Calculated properties

When orthorhombic Pb2Si2Ge3C (space group Fmm2) is calculated with DFT-PBEsol, the atomic volume is 22 Å3/atom.

When a (110) slab of tetragonal WAlAs (tungsten aluminum arsenide) (space group I4mm) (slab thickness = 11.6 Å) is calculated with optB88-vdW, the N(E) within ~0.2 eV of E_F is 0.606 states/eV per atom.

When a (001)-oriented face-centered cubic Ti surface (slab thickness = 4.1 Å) is calculated with DFT-PBEsol, the ⟨d_NN⟩ is 2.692 Å, the film thickness (nucleus to nucleus) is 1.770 Å and the minimum distance between any two atoms is 2.692 Å.

We ran r2SCAN+D3(BJ)-ATM on the neutral Ba vacancy (V_Ba) (site 2 of 2) in orthorhombic Ba3SnTi2O9 (barium tin titanium oxide) (space group Cmm2) (periodic cell with 30 atoms) (remark: doubtful) and found that its net magnetic moment of the simulation cell (spin only) is 1.992 μ_B.

When trigonal ordered InSe0.75S0.25 (space group P3m1) is calculated with PBEsol+D3(BJ), the theoretical widest DOS gap near the Fermi level E_F is 0.349 eV and the theoretical E_LUMO − E_HOMO is 0.349 eV.

We ran r2SCAN+D3(BJ) on HfZrBr8 (space group P2) and found that its mean interatomic distance between zirconium and its 6 nearest neighbouring atoms is 2.653 Å and its mean interatomic distance between hafnium and its 6 nearest neighbouring atoms is 2.624 Å.

Experimentally, Zn (hcp, P63/mmc) has a mean surface energy of 0.8 J/m². We ran DFT (LDA) on a (10-10)-oriented hexagonal close-packed Zn surface (slab thickness = 13.6 Å) (remark: doubtful: it includes the strain energy of another functional's geometry) and found that its surface energy is 1.6 J/m2.

When neutral antisite Se on the S sublattice (Se_S) in trigonal NbWSSe3 (space group P3m1) (periodic cell with 24 atoms) is calculated with DFT-PBE, the N(E) within ~0.4 eV of E_F is 0.369 states/eV per atom.

We ran DFT-PBEsol on a (001)-oriented ε-FeSi surface (slab thickness = 4.4 Å) (remark: doubtful) and found that its surface energy is 2.7 J/m2.

When a (010)-oriented orthorhombic ordered Hf0.5Zr0.5O2 surface (space group Cmmm) (slab thickness = 6.9 Å) is calculated with DFT-PBE, the theoretical band gap E_g is 3.7 eV.

When tetragonal TaCd3 intermetallic (space group P4/mmm) (ε_biaxial = +0.5%, strain plane (001)) is calculated with DFT-PBEsol, the N(E) within ~0.4 eV of E_F is 0.385 states/eV per atom.

We ran PBE0@PBE on a (110)-oriented film of InN (indium nitride) (ca. 11 Å thick, outermost indium exchanged for gallium) and found that its theoretical minimum direct energy gap is 1.459 eV.

When Al substituting for Sn in SnSi3 (space group P3m1) (1 in 9) is calculated with DFT-PBE, the theoretical E_LUMO − E_HOMO is 0.000 eV.

In experiments on Ag (Fm-3m), the work function is 4.3 eV (bulk). When a (0001)-oriented 2H-Ag surface (slab thickness = 11.8 Å) is calculated with MS2, the work function is 4.5 eV.

When the neutral N self-interstitial (N_i) in cubic Ge3N4 (space group I-43d) (periodic cell with 28 atoms) is calculated with hybrid DFT (HSE06), the theoretical widest DOS gap near the Fermi level E_F is 1.663 eV, the theoretical E_LUMO − E_HOMO is 1.663 eV, the net magnetic moment of the simulation cell (spin only) is 1 μ_B and the maximum site-projected spin moment is 0.352 μ_B.

We ran optB88-vdW on Ag3Au2CuSn6 (space group R-3) (remark: doubtful: it includes the strain energy of another functional's geometry) and found that its formation energy is -0.1 eV atom⁻¹.

We ran DFT (LDA) on neutral antisite Al on the Pd sublattice (Al_Pd) in trigonal PdNiAl3 intermetallic (space group P3m1) (periodic cell with 30 atoms) and found that its mean outward displacement of first-shell atoms from the defect site is 0.039 Å and its maximum host-atom displacement Δr_max is 0.152 Å.

We ran B3LYP on the (001) surface of wulfenite (PbMoO4) (space group I41/a) (6.0 Å film) and found that its theoretical band gap E_g is 4.7 eV.

When a (110)-oriented film of BP (ca. 11 Å thick, outermost phosphorus exchanged for antimony) is calculated with vdW-DF-C09, the theoretical band gap E_g is 0.0 eV.

When Sn2MoWO10 (space group Pm) is calculated with DFT-PBEsol, the formation energy is -1.7 eV atom⁻¹.

We ran DFT-PBEsol on neutral antisite Y on the Au sublattice (Y_Au) in cubic YAu4Ag intermetallic (space group F-43m) (periodic cell with 24 atoms) and found that its N(E) within ~0.4 eV of E_F is 0.420 states/eV per atom.

When the (11-20) surface of Sc3AlN4 (space group R-3m) (4.7 Å film) is calculated with SCAN, the CBM depth below vacuum is 3.3 eV.

We ran DFT (r2SCAN) on trigonal Ba3N (barium nitride) (space group P-31m) and found that its N(E) within ~0.4 eV of E_F is 0.767 states/eV per atom.

When a 2D sheet of monoclinic SnPtSSe3 (space group Pm) (1 ML) is calculated with vdW-DF-cx (remark: doubtful), the CBM depth below vacuum is 4.6 eV.